First-principles data

When Zr3S4 (Cmmm) is calculated with r2SCAN meta-GGA, the bulk modulus is 103 GPa.
When tetragonal MgZnPtO4 (P4122, no. 91) (temperature: 300, grain: 20, mass of: Pt, mass: 24.3) is calculated with Boltzmann equation in r2SCAN, with Pt's mass set to 24.3, the mean lattice thermal conductivity at 300 K by the Boltzmann equation in r2SCAN, with one element's mass changed is 23.42 W/(m K), the lattice thermal conductivity in its best direction at 300 K by the Boltzmann equation in r2SCAN, with one element's mass changed is 24.69 W/(m K), the lattice thermal conductivity in its worst direction at 300 K by the Boltzmann equation in r2SCAN, with one element's mass changed is 22.78 W/(m K), the ratio of the best direction's lattice thermal conductivity to the worst's at 300 K by the Boltzmann equation in r2SCAN, with one element's mass changed is 1.08, the mean lattice thermal conductivity with one isotope of each element at 300 K by the Boltzmann equation in r2SCAN, with one element's mass changed is 24.08 W/(m K) and the mean width of the phonons, as a share of their frequency, at 300 K by the Boltzmann equation in r2SCAN, with one element's mass changed is 0.83 %.